{"formula": "SrHg2", "sg": "I4/mmm", "xc": "DFT-r2SCAN", "magnetic moment [μB/atom]": 0.00}
{"formula": "Gd2ZnSi3", "sg": "P6_3/mmc", "xc": "DFT-r2SCAN", "magnetic moment [μB/atom]": 0.00}
{"formula": "CrAsO3", "sg": "Pnma", "xc": "DFT-PBE", "magnetic moment [μB/atom]": 0.00}
{"formula": "BaGa2GeS6", "sg": "P1", "xc": "HSEsol", "magnetic moment [μB/atom]": 0.00}
{"formula": "CsNO3", "sg": "P63/mmc", "xc": "DFT-r2SCAN", "magnetic moment [μB/atom]": 0.00}
{"formula": "Pb7Br3Cl11", "sg": "Pm", "xc": "r²SCAN+rVV10", "magnetic moment [μB/atom]": 0.00}
{"formula": "TlPbI3", "sg": "Cmcm", "xc": "DFT-r2SCAN", "magnetic moment [μB/atom]": 0.00}
{"formula": "ordered Zr2.5Ti0.5O", "sg": "Pmm2", "xc": "DFT-r2SCAN", "magnetic moment [μB/atom]": 0.00}
{"formula": "cubic perovskite CsCaCl3", "sg": "Pm-3m", "xc": "DFT-PBE", "magnetic moment [μB/atom]": 0.00}
{"formula": "Ba2MnOF5", "sg": "Cmmm", "xc": "r²SCAN+U", "remark": "the magnetic order is undecided", "magnetic moment [μB/atom]": 0.44}
{"formula": "Ti3TaC3Cl2", "sg": "P3m1", "xc": "r²SCAN+rVV10", "magnetic moment [μB/atom]": 0.00}
{"formula": "Cs2CdO2", "sg": "I4/mmm", "xc": "DFT-PBE", "magnetic moment [μB/atom]": 0.00}